| formula | space group | system | method | remark | result |
|---|---|---|---|---|---|
| CsCl-type ErZn | - | Er_Zn–Zn_Er double antisite, charge: 0 | r2SCAN | - | site-exchange energy for two neighboring atoms 2.28 eV |
| tetragonal strontium titanate | - | Va_Ti center | HSE06 | sensitive to the host's soft mode; the perfect host can distort, which the reference lacks; the host may rearrange around v_Ti(0); v_Ti can rearrange into a lower defect | metastable charge-state transition level (0/-) referenced to the VBM 1.36 eV; metastable charge-state transition level (0/-) under the CBM 2.02 eV |
| Ni2In3 | P-3m1 | Va_In^{0} center, under In-rich growth conditions, lattice site 2d (1/3, 2/3, 0.65) | r2SCAN | - | change in net magnetic moment 0.0 μB |
| CsSbH2Cl8 | P-1 | Va_H center, reservoirs: phases into which the host would decompose | r²SCAN+rVV10 with HSE06 band edges | - | defect formation energy at mid-gap 1.47 eV |
| CaZnOS (calcium zinc oxysulfide) | P6_3mc | Va_O center | r²SCAN with HSE06 band edges | further charges may be stable | no-phonon line energy for electron trapping by the defect in charge state +1 2.26 eV; dFC (electron capture, initial charge state +1) 0.84 eV; mean phonon energy ħω for electron capture at q = +1 28 meV; Huang–Rhys factor S (lower bound, electron capture, q = +1) 30.2; classical electron capture barrier ΔEb (initial charge +1) 0.60 eV; emission peak energy for radiative electron capture in charge state +1 1.42 eV |
| C24H24Cl6Cu2N4O8 (010) | P-1 | H (out of CH2) termination above H (out of CH), C (out of CH2), H (out of CH), Cl (out of HCl), CO (out of C3OH), a half-occupied layer of H, Cl (out of N2Cl) and C, from the bulk band edges | HSE06 | - | VBM depth below vacuum 7.11 eV |
| Cu2Ga2SeS3 | C2 | N_S center, 2b (0 0.24 0.5), allowed μi giving the lowest defect E_form | r²SCAN with HSE06 band edges | further charges may be stable | defect formation energy at mid-gap 1.64 eV |
| double perovskite Ba2ZnMoO6 | - | N_O center | DD-RSH-CAM | - | charge-state transition level (3+/2+) referenced to the VBM 2.08 eV; charge-state transition level (3+/2+) under the CBM 2.43 eV |
| SrH4P2O6 | P-1 | - | HSE06 | - | calculated monolayer band gap 6.78 eV |
| barytocalcite barium calcium carbonate | - | Va_O center, Wyckoff position 4f (0.35, 0.54, 0.11) | r²SCAN with HSE06 band edges | - | charge-state transition level (2+/+) referenced to the VBM 2.34 eV; charge-state transition level (2+/+) under the CBM 4.38 eV; charge-state transition level (+/0) referenced to the VBM 2.35 eV; charge-state transition level (+/0) under the CBM 4.37 eV; charge-state transition level (0/-) referenced to the VBM 5.41 eV; charge-state transition level (0/-) under the CBM 1.31 eV |
| SrCaYRuO6 (010) | Pc | O termination above O and Ca | r2SCAN | - | energy of filled surface states above the top of the valence band 0.34 eV; mean tensile surface stress (τ11 + τ22)/2 0.1 N/m |
| c-silicon | - | Se_Si-Zn_Si | r2SCAN | at or just beyond a band edge in HSE06 | charge-state transition level (0/-) referenced to the VBM 0.90 eV |
| InGaZnO4 (IGZO) | P2/m | F_O-Si_Ga, long-range-ordered alloy | HSE06 | - | binding energy Eb for F_O^{+} + Si_Ga^{+} → (F_O–Si_Ga)^{2+} (energy cost of separating the pair) -0.31 eV |
| alpha-SnO | P4/nmm | F on O's site next to K on Sn's site | HSE06 | - | binding energy Eb for F_O^{+} + K_Sn^{-} → (F_O–K_Sn)^{0} (energy cost of separating the pair) 0.56 eV |
| CaZn2Al2 | I4/mmm | (112) surface, ending in Zn over CaAl2 | r2SCAN | - | electron work function 3.86 eV |
| CaMgSe2 | R-3m | Va_Se center | r²SCAN with HSE06 band edges | further charges may be stable | number of unpaired electrons in the +2 charge state 0.00; number of unpaired electrons in the +1 charge state 1; number of unpaired electrons in the 0 charge state 0.00 |